DFT results

| Crystal | Case | Method | Remark | Result |
|---|---|---|---|---|
| AlI3 adsorbed on Al/Sc-terminated Al3Sc(111) precovered with 8.6 Cl per nm² | 1.16 nm² cell | RPBE//rev-vdW-DF2 | the same calculation in rev-vdW-DF2 missed its lab check on clean surfaces | adsorption energy (negative if bound) 0.65 eV |
| InMe3 adsorbed on α-quartz SiO2(10-10) with 7.6 vicinal silanols per nm² | coverage 0.76 per nm², intact | rev-vdW-DF2//r2SCAN+rVV10 | the same calculation in r2SCAN+rVV10 missed its lab check | adsorption energy (negative if bound) -0.60 eV |
| NbCl5 adsorbate on Si-terminated NbSi2(10-12) bearing 9.8 H atoms nm⁻² | 1.53 nm² cell | rev-vdW-DF2 | this method missed its lab check on clean surfaces; the surface itself rearranges; the layer rearranges into a higher form than its reference, and a lower one may exist | adsorption energy (negative if bound) -1.52 eV |
| SiH4(ads) on Si-terminated t-MoSi2(112) (F precoverage = 16.9 nm⁻²) | 1.24 nm² cell | r2SCAN+rVV10//rev-vdW-DF2 | the same calculation in rev-vdW-DF2 missed its lab check on clean surfaces; the surface itself rearranges; the layer has a lower arrangement that the search missed; may include a further rebuilding of the surface | adsorption energy (negative if bound) -0.25 eV; change in adsorption energy from the clean surface (positive if weaker) -0.03 eV |
| N2O adsorbed on Ru(0001) already carrying 5.9 Cl adatoms per square nanometre | 1.02 nm² cell | r2SCAN+rVV10//rev-vdW-DF2 | the same calculation in rev-vdW-DF2 missed its lab check on clean surfaces | adsorption energy (negative if bound) -0.79 eV |
| atomic N adsorbed on AlN(0001), with OH on three in four of the top Al atoms and H2O on the rest | coverage 1.00 per nm² | rev-vdW-DF2//r2SCAN+rVV10 | not checked against measurements; the slab has an unscreened polarization field; the surface is metastable, as it has a lower form; at best metastable, as a reacted form is lower in r2SCAN+rVV10 | adsorption energy (negative if bound) -0.09 eV; adsorption energy (against half a free N2 molecule) 5.07 eV |
| CH3CH2OH on Mo(110) at an initial Cp coverage of 2.3 nm⁻² | 1.75 nm² cell | r2SCAN+rVV10//rev-vdW-DF2 | the same calculation in rev-vdW-DF2 missed its lab check on clean surfaces | adsorption energy (negative if bound) -0.90 eV |
| adsorbed HN(CH3)2 on Al/Ru-terminated RuAl(110) | - | r2SCAN+rVV10//rev-vdW-DF2 | the same calculation in rev-vdW-DF2 missed its lab check; the slab's lower magnetic state isn't used | adsorption energy (negative if bound) -1.41 eV; formation energy (against CH4(g), NH3(g) and H2(g)) 0.70 eV |